Calculated properties

compound, symmetry, case, functional, result
ZrPtPdIn, F-43m, "neutral Zr_Pt, supercell of 32 atoms", HSE06, density of states within about 0.4 eV of the Fermi level 0.492 states/eV per atom
Au3In4, C2/m, "neutral B interstitial, 28-atom cell", r2SCAN+SOC, density of states within about 0.4 eV of the Fermi level 0.339 states/eV per atom
Pt5Se3S, P1, -, PBEsol, density of states within about 0.4 eV of the Fermi level 0.323 states/eV per atom; energy of mixing from Pt5Se4 and Pt5S4 in the P21/c structure 4.239 meV/atom
Au3InSnBi, R3, "neutral Vac_Au, supercell of 24 atoms", HSE06, density of states within about 0.4 eV of the Fermi level 0.361 states/eV per atom
ScB4, P4/mbm, -, HSE06, density of states within about 0.4 eV of the Fermi level 0.101 states/eV per atom
Ti2Al, P63/mmc, "neutral Ti vacancy (11-fold site), 36-atom cell", LDA, density of states within about 0.4 eV of the Fermi level 1.176 states/eV per atom
Pd2NiTe4, C2/m, "In_Pd, 1 out of 8", r2SCAN, density of states within about 0.4 eV of the Fermi level 0.553 states/eV per atom
La6RhP2S3, C2/m, "neutral La vacancy (next to 2 P, 1 Rh and 3 S), 36-atom cell", r2SCAN+SOC, density of states within about 0.4 eV of the Fermi level 0.436 states/eV per atom
ScCoSn4, Fmmm, "neutral H_i, supercell of 24 atoms", PBEsol, density of states within about 0.4 eV of the Fermi level 0.511 states/eV per atom
MgSc3O, Pm-3m, -, HSE06, density of states within about 0.4 eV of the Fermi level 0.457 states/eV per atom
Ba2SrAg3O6, C2/m, -, vdW-DF, density of states within about 0.4 eV of the Fermi level 0.304 states/eV per atom; energy of mixing from SrAgO2 and BaAgO2 in the P4/mmm structure 5.742 meV/atom
NbW2MoCo8, P-4m2, "neutral Vac_Co (site 1 of 2), supercell of 24 atoms", r2SCAN, density of states within about 0.4 eV of the Fermi level 1.068 states/eV per atom; spin polarisation near the Fermi level -25.75 %; net spin moment of the cell 28.76 μB; largest spin moment on one atom 1.923 μB
PdNiGe2, P21/m, "Ga_Ge (8-fold site), x_Ga = 25%", r2SCAN, density of states within about 0.4 eV of the Fermi level 0.282 states/eV per atom
PdRh2PtAg2, C2/m, -, HSE06, density of states within about 0.4 eV of the Fermi level 0.743 states/eV per atom; energy of mixing from RhPtAg and PdRhAg in the P2/m structure -8.613 meV/atom
Sr2Cu7AgAs4, Cc, dopants on mutually distant sites, SOGGA11, density of states within about 0.4 eV of the Fermi level 0.237 states/eV per atom
Mn4FeNi5, C2/m, "neutral Vac_Mn (next to 2 Fe, 4 Mn and 8 Ni), supercell of 30 atoms", HSE06, density of states within about 0.4 eV of the Fermi level 0.143 states/eV per atom; spin polarisation near the Fermi level 58.08 %; net spin moment of the cell 69 μB; largest spin moment on one atom 4.038 μB
ZrTiMo2Si4, Pmm2, -, r2SCAN, density of states within about 0.4 eV of the Fermi level 0.617 states/eV per atom
CsCl-type VRu, -, -, r2SCAN+rVV10, density of states within about 0.4 eV of the Fermi level 1.569 states/eV per atom
AgRhF5, C2/c, "neutral Vac_F (site 1 of 3), supercell of 28 atoms", PBEsol, density of states within about 0.4 eV of the Fermi level 0.644 states/eV per atom; spin polarisation near the Fermi level -43.06 %; net spin moment of the cell 4.983 μB; largest spin moment on one atom 0.728 μB
W2MoGe2Si4, I4mm, -, PBEsol, density of states within about 0.4 eV of the Fermi level 0.175 states/eV per atom
Mg3Ir2RhIn3, P-62m, "neutral B_i, supercell of 27 atoms", HSE12, density of states within about 0.4 eV of the Fermi level 0.291 states/eV per atom
FeCo8Ni, Pm, "Al_Fe, 1 out of 4", GAM, density of states within about 0.4 eV of the Fermi level 0.973 states/eV per atom; spin polarisation near the Fermi level -72.37 %; net spin moment of the cell 64.95 μB; largest spin moment on one atom 2.659 μB
RuIr3, C2/m, "Au_Ir (site 3 of 3), 1 out of 24", PBEsol, density of states within about 0.4 eV of the Fermi level 0.913 states/eV per atom
Sn3Ge6Si, Cm, "Sb substituting for Sn (site 1 of 3), 1 in 9", HSE06, density of states within about 0.4 eV of the Fermi level 0.178 states/eV per atom
Zr5In3, Cmmm, "Mg_In (next to 4 In and 8 Zr), x_Mg = 16.7%", HSE12, density of states within about 0.4 eV of the Fermi level 0.603 states/eV per atom
Hf2V3Fe, R-3m, "neutral Hf vacancy, 24-atom cell", HSE06, density of states within about 0.4 eV of the Fermi level 0.756 states/eV per atom
CuAl2-type Ta2Ni, -, "In_Ni, 1 out of 8", HISS, density of states within about 0.4 eV of the Fermi level 0.609 states/eV per atom
VPt2Pd6, Fmmm, "neutral V-on-Pd antisite (next to 8 Pd, 3 Pt and 1 V), 27-atom cell", r2SCAN, density of states within about 0.4 eV of the Fermi level 0.947 states/eV per atom
Nb3PtS8, P-3m1, -, rVV10, density of states within about 0.4 eV of the Fermi level 0.628 states/eV per atom; shear modulus (Hill average) 20.61 GPa; Young's modulus (Hill average) 52.97 GPa; elastic constant C11 99.06 GPa; elastic constant C12 32.39 GPa; elastic constant C13 22.10 GPa
Cu5Si2S7, P1, "Cd_Cu (site 3 of 3), 1 out of 10", PBEsol, density of states within about 0.4 eV of the Fermi level 0.347 states/eV per atom
Ta2Nb5, C2/m, -, MS-B86bl, density of states within about 0.4 eV of the Fermi level 1.348 states/eV per atom
PtPd6Ag, Fm-3m, -, vdW-DF-C09, density of states within about 0.4 eV of the Fermi level 1.348 states/eV per atom